Calculated properties

- iodine trifluoride (No. 2): PET-MAD-S 1.6 (machine-learned potential) (remark: doubtful: it includes the strain energy of another functional's geometry) formation energy per atom -1.4 eV atom⁻¹